First-principles data

| crystal | space group | case | theory | remark | result |
|---|---|---|---|---|---|
| WCoPt | Imm2 | +2% uniaxial deformation along [010], cell otherwise fixed | PET-OMat-S (machine-learned potential) | without LO-TO splitting | highest zone-center phonon 202 cm⁻¹ |
| ordered Mg<sub>0.6</sub>Zn<sub>0.4</sub>O | R-3m | biaxial ε<sub>∥</sub> = -0.8%, (0001) plane | r2SCAN | - | mean lattice thermal conductivity at 300 K 11.95 W/(m K); lattice thermal conductivity across the c axis at 300 K 13.99 W/(m K); lattice thermal conductivity along the c axis at 300 K 7.862 W/(m K); mean lattice thermal conductivity at 300 K with a single isotope of each element 12.35 W/(m K) |
| ordered InP<sub>0.75</sub>Sb<sub>0.25</sub> | Amm2 | - | LDA | - | elastic Debye temperature 263.4 K |
| Ge<sub>7</sub>S<sub>5</sub>SeTe | R3m | - | PBEsol | - | lattice constant a 3.848 Å; lattice constant c 67.49 Å; density 5.038 g/cm³; mean distance to the nearest neighbour 2.616 Å |
| HfSSe | P3m1 | biaxial ε<sub>∥</sub> = -1.6%, (0001) plane | rVV10 | - | volume 23.6 Å³ per atom |
| TiAgAl | P6<sub>3</sub>/mmc | same cell size and shape as TiPdAl | HISS | - | density of states within about 0.2 eV of the Fermi level 0.603 states/eV per atom |
| Sc<sub>2</sub>Ru<sub>4</sub>BCSi<sub>2</sub> | Amm2 | same cell size and shape as Sc<sub>2</sub>Co<sub>4</sub>BCSi<sub>2</sub> | PBEsol | - | lowest optical phonon at the zone centre (negative if imaginary) 87.71 cm⁻¹ |
| gallium antimonate | C2/m | same cell size and shape as ScSbO<sub>4</sub> | PBEsol | - | lowest optical phonon at the zone centre (negative if imaginary) 88.58 cm⁻¹ |